| Formula | Case | Method | Remark | Atomic binding energy to the surface, referenced to the atom in vacuum (positive if bound) [eV] |
|---|---|---|---|---|
| single Co adatom on monolayer WSe₂ | no reaction with the surface | r2SCAN+rVV10 | this method missed its lab check | 1.71 |